Computed values

## vulcanite copper(II) telluride (space group Pmmn), +4.5% (001) biaxial strain, out-of-plane dimension fixed
r2SCAN+rVV10 results
avg. Fermi velocity vF: 6.413 10⁵ m/s
energy difference ΔE with respect to the unstrained lattice: 25.02 meV atom⁻¹
mean in-plane stress σ∥ (positive = tensile): 3.450 GPa

## Ca2PtB (space group R3m)
rSCAN results
remark: doubtful
avg. Fermi velocity vF: 3.759 10⁵ m/s

## cubic SnCuMg₂ (space group F4̄3m)
rev-vdW-DF2 results
remark: doubtful
avg. Fermi velocity vF: 10.18 10⁵ m/s

## tetragonal CdAgCa₂ (space group P4/mmm)
LDA results
remark: doubtful
avg. Fermi velocity vF: 5.246 10⁵ m/s

## orthorhombic NaSrBa₂ (space group Cmm2), in the Ba₂SrCa lattice
r2SCAN+SOC results
remark: doubtful
avg. Fermi velocity vF: 2.950 10⁵ m/s

## tetragonal PbSnIn₂ (space group I4̄m2)
r2SCAN+rVV10 results
remark: doubtful
avg. Fermi velocity vF: 10.13 10⁵ m/s

## CaZn2In (space group Fm-3m)
AM05 results
remark: doubtful
avg. Fermi velocity vF: 10.28 10⁵ m/s

## tetragonal AlZnTa₂ (space group I4/mmm)
r2SCAN results
remark: doubtful
avg. Fermi velocity vF: 4.763 10⁵ m/s

## rhombohedral lanthanum(II) bromide (space group R3m)
vdW-DF-cx results
avg. Fermi velocity vF: 1.197 10⁵ m/s

## rhombohedral ordered ScTe₀.₅S₀.₅ (space group R3m), +2% (112̄0) biaxial strain, out-of-plane dimension fixed
HSE06 results
avg. Fermi velocity vF: 3.217 10⁵ m/s
energy difference ΔE with respect to the unstrained lattice: 11.00 meV atom⁻¹
mean in-plane stress σ∥ (positive = tensile): 4.042 GPa

## AuSbAs (space group P3m1)
rev-vdW-DF2 results
remark: doubtful
avg. Fermi velocity vF: 9.030 10⁵ m/s

## tetragonal NiPtY₂ (space group P4/mmm)
rev-vdW-DF2 results
remark: doubtful
avg. Fermi velocity vF: 5.911 10⁵ m/s